{"formula": "Hf2Pt2S3Se5", "sg": "P3m1", "case": "at 8 GPa", "xc": "r²SCAN+D3(BJ)", "change in volume [%]": -13.07}
{"formula": "rhombohedral lead zinc telluride (PbZnTe2)", "sg": "#166", "case": "at 1.5 GPa", "xc": "r²SCAN", "change in volume [%]": -2.751}
{"formula": "LaAgTiO4", "sg": "P4/nmm", "case": "at 12 GPa", "xc": "HSE", "change in volume [%]": -7.614}
{"formula": "trigonal BaBe2ZnB2O6F2", "sg": "#147", "case": "at 4 GPa", "xc": "HSE", "change in volume [%]": -4.162}
{"formula": "tetragonal yttrium scandium oxide (Y2Sc2O)", "sg": "#123", "case": "at 2 GPa", "xc": "r²SCAN", "change in volume [%]": -2.811}
{"formula": "Pt2S3", "sg": "R-3m", "case": "at 3 GPa", "xc": "r²SCAN+D3(BJ)", "change in volume [%]": -5.191}
{"formula": "rhombohedral intermetallic CoPd", "sg": "#166", "case": "at 3 GPa", "xc": "GGA-PBEsol", "change in volume [%]": -1.334}
{"formula": "tetragonal intermetallic Zr5Ru4Co", "sg": "#123", "case": "at 6 GPa", "xc": "r²SCAN", "change in volume [%]": -2.998}